formula, space group, system, theory, remark, result
amorphous Al₂O₃ with 7.2 OH groups/nm², -, "F atom (in F5Mo; bonded to Mo; one of 4 alike) of reacted MoF6 (split into F5MoO (with O from the slab, with no bond to the surface) and F (on Al)), θ = 0.90 nm⁻²", r2SCAN ΔSCF on r2SCAN+rVV10 geometries, "not checked against measurements; one small patch, and a learned potential made the glass; the surface is metastable, as it has a lower form; includes a rearrangement of the slab; other products may be lower", "F 1s core-level shift (CLS) from the line of F bound to Mo in gas-phase MoF₆ -2.61 eV; F 1s BE shift, initial-state part (reference: F bonded to Mo in gas-phase MoF₆) -1.82 eV; core-hole screening part of the F 1s CLS relative to F bonded to Mo in an isolated MoF₆ molecule -0.79 eV"
alpha-quartz SiO2, P3221, "F on O's site next to P on Si's site, charge -2, atom: F with 1 Si at 1.71 Å, part of the defect", HSE06 ΔSCF on r2SCAN geometries, "such values missed their lab check, which had only other elements", F 1s BE shift referenced to the fluorine-on-oxygen defect with charge +1 -7.77 eV